Calculated properties

DFT (r2SCAN) predicts that SnSr2 [#62] has a heat of formation of -0.8 eV/atom.

HSEsol predicts that HfScBaSbSe6 [#7] has a calculated lowest direct bandgap of 1.79 eV, a calculated band gap with SOC of 1.61 eV, a density of 5.98 g/cc and a decomposition energy ΔEd (compound minus competing phases) of 81 meV per atom.